Q: What does rVV10 give for Hf₂S₃Se₃Ti in P1, #1 (at 3 GPa)?
A: The lowest optical phonon frequency at Γ (imaginary shown as negative) is 57.49 cm^-1.

Task: estimate the MACE-MPA-0 (machine-learned potential) result for ordered Co₂Ge₀.₅Si₀.₅ in P4/mmm, #123 (on the lattice of Pt4GeSi).
Answer: lowest optical phonon frequency at Γ (imaginary shown as negative) 67.56 cm^-1

Q: What does MACE-MPA-0 (machine-learned potential) give for AuF₆Ru in R3̄, #148 (remark: not the ground state)?
A: The lowest optical phonon frequency at Γ (imaginary shown as negative) is 64.07 cm^-1.

Q: What does SevenNet-l3i5 (machine-learned potential) give for CrRh in Pmma, #51?
A: The lowest optical phonon frequency at Γ (imaginary shown as negative) is 79.64 cm^-1.

Q: What does HSE06 give for As₂Mg₄O in I4/mmm, #139?
A: The lowest optical phonon frequency at Γ (imaginary shown as negative) is 123.2 cm^-1.

Task: estimate the BEEF-vdW result for Nb₃S₈Zr in P3̄m1, #164.
Answer: lowest optical phonon frequency at Γ (imaginary shown as negative) 91.40 cm^-1

Task: estimate the PBEsol result for Ca2Rh3In in R-3m.
Answer: lowest optical phonon frequency at Γ (imaginary shown as negative) 71.59 cm^-1

Q: What does PBEsol give for Pd₂Ta₃ in I4/mmm, #139 (-1% biaxial strain in the (001) plane)?
A: The lowest optical phonon frequency at Γ (imaginary shown as negative) is 103.8 cm^-1.

Task: estimate the MACE-MPA-0 (machine-learned potential) result for LuNa₂S₃ScSe in Pm, #6.
Answer: lowest optical phonon frequency at Γ (imaginary shown as negative) 82.78 cm^-1

Q: What does r2SCAN give for BaSiN2 in I-42d (+0.8% biaxial strain in the (110) plane)?
A: The lowest optical phonon frequency at Γ (imaginary shown as negative) is 71.32 cm^-1, the average ε∞ is 5.600 and the long-wavelength index of refraction (isotropic average) is 2.366.

Task: estimate the HSE06+D3 result for BaSeSO6 in R3 (+1.6% biaxial strain in the (0001) plane, other dimensions held) (remark: doubtful: a control may not isolate what it is meant to, or may not be quite as described).
Answer: lowest optical phonon frequency at Γ (imaginary shown as negative) 33.51 cm^-1

Q: What does PBEsol give for scheelite-type lutetium orthovanadate (+2.4% biaxial strain in the (110) plane, other dimensions held)?
A: The lowest optical phonon frequency at Γ (imaginary shown as negative) is 94.44 cm^-1, the average ε∞ is 5.186 and the long-wavelength index of refraction (isotropic average) is 2.277.